{"formula": "triclinic C16H11ITe", "sg": "P1, triclinic", "xc": "DD-r2SCANH", "calculated minimum direct band gap [eV]": 2.165}
{"formula": "Hf2TaS5Te", "sg": "P3m1", "case": "-0.8% biaxial strain in the (0001) plane", "xc": "r2SCAN+D3(BJ)", "atomic volume [Å3/atom]": 22.2}